Calculated properties

Task: estimate the r2SCAN result for orthorhombic Li2MgGeS4 (Pmn21).
Answer: theoretical band gap 3.1 eV

Task: estimate the HSE06 result for triclinic Eu3NbO7 (P-1).
Answer: theoretical least direct gap 3.11 eV